Calculated properties

[AFQMC] Sr2SeTe (space group R3m): cohesive energy = 3.872 eV/atom
[rVV10] NbSe4Ti (space group P2/m), under biaxial strain of +2% in the (001) plane (remark: without LO-TO splitting): top optical phonon = 276 cm⁻¹
[PBEsol] AsIn2P (space group R3m), under biaxial strain of +3% in the (0001) plane (remark: without LO-TO splitting): top optical phonon = 310 cm⁻¹
[HSE06] Cd2HgMgSe4 (space group I-42m), under biaxial strain of -1.2% in the (001) plane: volume = 28 Å³ per atom
[PBEsol+D3(BJ)] Na2PRb (space group Pmmn), in the unit cell of CsNa2P (remark: without LO-TO splitting): top optical phonon = 244 cm⁻¹
[r²SCAN] Th4N4BrCl3 (space group I4mm): lowest optical phonon at the zone centre (negative if imaginary) = 83.12 cm⁻¹, mean electronic relative permittivity = 5.518, long-wavelength refractive index (mean over directions) = 2.349, birefringence (extraordinary less ordinary index) = -0.185
[HSEsol] BeHg2Se5Zn2 (space group I-4m2): calculated smallest direct gap = 1.345 eV, hole mass (harmonic mean over directions) = 0.225 m_e
[SevenNet-l3i5 (machine-learned potential)] Al3LaNi (space group I-4m2): lowest optical phonon at the zone centre (negative if imaginary) = 67.57 cm⁻¹